{"compound": "SiSn", "space_group": "P2/m", "system": "neutral Si vacancy (site 3 of 3), 24-atom cell", "method": "r2SCAN meta-GGA", "mean outward shift of the defect site's first shell of neighbours [Å]": -0.498, "largest shift of a host atom [Å]": 2.435}